Task: estimate the DFT-r2SCAN result for orthorhombic strontium germanide Sr₂Ge₃ (No. 63).
Answer: electronic density of states at the Fermi level N(E_F) 0.43 per eV per atom

Q: What does DFT-r2SCAN give for tetragonal La₅Co₂Pt intermetallic (No. 140)?
A: The DOS at the Fermi level (SOC included) is 0.81 per eV per atom and the E_coh (SOC) is 4.49 eV atom⁻¹.

Q: What does DFT-HSE06 give for monoclinic calcium titanium tantalum oxide Ca₂TiTaO₆ (No. 11)?
A: The calculated bandgap is 1.68 eV.

Q: What does DFT-r2SCAN give for monoclinic lithium strontium gadolinium sulfide LiSrGdS₃ (No. 12)?
A: The calculated smallest direct gap is 2.20 eV.

Task: estimate the DFT-r2SCAN result for monoclinic La₂NiSn₂ intermetallic (No. 12).
Answer: number of electrons in occupied 5d states per La atom 2.1, mean energy of the filled lanthanum 5d states measured from the Fermi level -2.04 eV, number of electrons in occupied 4f states per La atom 0.2, mean energy of the filled lanthanum 4f states measured from the Fermi level -1.37 eV, number of electrons in occupied 3d states per Ni atom 8.9 and mean energy of the filled nickel 3d states measured from the Fermi level -1.60 eV

Q: What does r2SCAN+U give for monoclinic yttrium chromite (No. 15)?
A: The effective density of states for holes at room temperature is 1.8e+20 per cm³, the VB1–VB2 splitting in the spin channel of the VBM is 0.00 eV and the absolute energy difference between the majority- and minority-spin VBMs is 0.05 eV.

Task: estimate the DFT-r2SCAN result for monoclinic Ta₄BC (No. 10).
Answer: reflectance (λ = 450 nm) 49 %, reflectance (λ = 550 nm) 49 %, reflectance (λ = 633 nm) 50 % and reflectance (λ = 650 nm) 50 %

Q: What does DFT-r2SCAN give for hexagonal Ag₃In₅ intermetallic (No. 193)?
A: The mean Bader basin volume V_Bader of Ag is 21.4 Å3 and the mean Bader basin volume V_Bader of In is 23.3 Å3.

Q: What does DFT-HSE06 give for rhombohedral CsRu(NH₃)₆(ClO₄)₂Cl₂ (No. 148)?
A: The calculated smallest direct gap is 2.77 eV.

Task: estimate the DFT-r2SCAN result for tetragonal ordered Ba₀.₅Sr₀.₅MoO₄ (No. 119).
Answer: electron DOS mass m_de 1.2 m_e, 300 K effective density of conduction-band states N_C 3.3e+19 per cm³, ΔE to next CB 0.54 eV, effective hole mass 3.8 m_e, m_dh* 14 m_e and effective density of states for holes at room temperature 1.3e+21 per cm³

Q: What does DFT-r2SCAN give for cubic copper gallium chromium selenide CuGaCr₄Se₈ (No. 216)?
A: The saturation magnetisation μ_0M_s is 0.48 T.

Task: estimate the r2SCAN+U result for orthorhombic Sr₂YCu₂AlO₇ (No. 46).
Answer: energy above the ground-state hull 6 meV/atom and mass density 5.30 g/cc